Computed values

We ran rev-vdW-DF2//r2SCAN+rVV10 on the reaction NH2* + H2S → SH* + NH3 (surface group's replacement) on amorphous Si3N4 with 4.3 NH2 and 4.3 NH per nm² (1.16 nm² cell) (remark: not checked against measurements; its edge-sharing tetrahedra may be unusually reactive; one patch of a glass that a learned potential made) and found that its ΔE from infinitely separated reactants to infinitely separated products is -0.10 eV.

When the reaction MoO2(acac)2* → MoO(acac)2* + O* on Mo(321) (acac: acetylacetonate) is calculated with RPBE//rev-vdW-DF2 (remark: this method puts whole depositions too far uphill), the ΔE_rxn (species adsorbed separately) is -0.81 eV.

When the reaction Mg-O + NH3 → Mg-NH2 + H-O of one molecule with one Mg-O bond in MgSiO3 (amorphous) (mean over 3 typical bonds) is calculated with PBE0-D3(BJ) on r2SCAN+rVV10 geometries (remark: the same calculation in r2SCAN+rVV10 missed its lab check on reaction energies; a learned potential made the glass; the search is unsure in glasses with a metal; at some sites the attacked bond doesn't fully break), the E(product) − E(empty glass) − E(free molecule) is 1.55 eV.

We ran RPBE//rev-vdW-DF2 on bond scission in CH3OH* yielding CH2OH* + H* on Si-terminated HfSi(210) (axes chosen so that b < c < a) (remark: not checked against measurements) and found that its ΔE_rxn (species adsorbed separately) is 0.92 eV.

When the reaction Ni(iPr-dad)* → Ni* + iPr-dad* on Al-terminated NiAl(100) (iPr-dad: 1,4-diisopropyl-1,4-diazabutadiene) is calculated with RPBE//rev-vdW-DF2 (remark: this method puts whole depositions too far uphill), the ΔE_rxn (species adsorbed separately) is -0.38 eV.

When AlH(CH3)2* ⟶ AlH(CH3)* + CH3* on Al/Co-terminated CoAl(110) with a CH2CHCH2 areal density of 3.3 per nm² (0.91 nm² cell) is calculated with r2SCAN+rVV10//rev-vdW-DF2 (remark: this method puts whole depositions too far uphill; the slab's lower magnetic state isn't used), the ΔE_rxn (species adsorbed separately) is -0.94 eV.

When the Cu(111) surface reaction Cp → cyclo[CCHCHCHCH] + H (all species adsorbed) is calculated with RPBE//rev-vdW-DF2 (remark: not checked against measurements), the ΔE_rxn (species adsorbed separately) is 1.20 eV.

We ran ωB97M-V//r2SCAN+rVV10 on the reaction OH* + tBuOH → OtBu* + H2O (surface group's replacement) on hydroxylated (0001) slab of hexagonal La2O3 bearing 10.0 OH per square nanometer of surface (1.20 nm² cell) (remark: not checked against measurements; the product isn't quite the equation's) and found that its reaction energy after desorption of the gaseous product, relative to the separated reactants is -0.05 eV, its energy of reaction from isolated reactants to adsorbed products, before any product desorbs is -0.56 eV and its desorption energy of the gaseous product is 0.52 eV.

When Al(CH3)2ClI(ads) → Al(CH3)2I(ads) + Cl(ads) on Al/Cu-terminated θ-CuAl2(101) is calculated with optB88-vdW//rev-vdW-DF2 (remark: this method puts whole depositions too far uphill; an adsorbate has partly split), the ΔE_rxn (species adsorbed separately) is -0.16 eV.

We ran r2SCAN+rVV10//rev-vdW-DF2 on hydrogen transfer from cyclo[C(CHCH3)CHCHCHCH]* to the Ni/Si-terminated NiSi(010) surface (axes b < a < c), giving cyclo[C(CHCH2)CHCHCHCH]* + H* (remark: not checked against measurements) and found that its ΔE_rxn (species adsorbed separately) is -0.06 eV.

When the reaction Si-CH3 + HBr → Si-Br + CH4 of one molecule with one Si-CH3 bond in porous OSG (SiCOH) network of composition Si27C18O45H54 with three Si atoms for every two methyl groups (at one 1.84 Å bond picked as typical, with the attacked Si bonded to 3 O and 1 C, and the leaving C to 3 H and 1 Si at angles of 110°, 111° and 112° to the bond) is calculated with r2SCAN on r2SCAN+rVV10 geometries (remark: the same calculation in r2SCAN+rVV10 missed its lab check on reaction energies; the glass is a bond-switching model), the reaction energy (relative to the gas-phase molecule and pristine glass, by-product in the gas phase, negative if exothermic) is -1.00 eV.

When the reaction CH2CHCH(CH2)O* + O* → CH2CCH(CH2)O* + OH* on the Rh(100) surface is calculated with rev-vdW-DF2 (remark: not checked against measurements), the ΔE_rxn (species adsorbed separately) is 0.16 eV.

We ran r2SCAN+rVV10//rev-vdW-DF2 on the reaction Ir(EtCp)(cod)* + O* → Ir(cyclo[CCH2CH2CHCHCH2CH2CH])(EtCp)* + OH* on Ir(211) (cod: 1,5-cyclooctadiene) (remark: this method puts whole depositions too far uphill; an adsorbate's ring lies on the surface, and has nearly left its metal) and found that its ΔE_rxn (species adsorbed separately) is -1.41 eV.

When the reaction Sn-O + H2O → Sn-OH + H-O of one molecule with one Sn-O bond in SnO2 (amorphous) (at one 2.05 Å bond picked for a low transition state, with the attacked Sn bonded to 5 O, and the leaving O to 3 Sn at angles of 106° and 126° to the bond) is calculated with PBE0-D3(BJ) on r2SCAN+rVV10 geometries (remark: the same calculation in r2SCAN+rVV10 missed its lab check on reaction energies; a learned potential made the glass; other bonds change too; the search is unsure in glasses with a metal; the attacked bond doesn't fully break), the E(product) − E(empty glass) − E(free molecule) is -0.88 eV.

When the reaction Si-O + HBr → Si-Br + H-O of one molecule with one Si-O bond in 7 at.% F-doped silica glass (SiOF) modeled as Si36F8O68 (at one 1.62 Å bond picked for a low transition state, with the attacked Si bonded to 1 F and 3 O, and the leaving O to 2 Si at an angle of 133° to the bond) is calculated with PBE0-D3(BJ) on r2SCAN+rVV10 geometries (remark: the same calculation in r2SCAN+rVV10 missed its lab check on reaction energies; the glass is a bond-switching model), the E(product) − E(empty glass) − E(free molecule) is 0.14 eV.

We ran rev-vdW-DF2 on the reaction Al(iPr-amd)(C2H5)2* → Al(iPr-amd)(C2H5)* + C2H5* on Al/Cu-terminated η2-CuAl(001) (axes b < c < a) (iPr-amd: N,N'-diisopropylacetamidinate) (remark: this method puts whole depositions too far uphill) and found that its ΔE_rxn (species adsorbed separately) is -1.22 eV.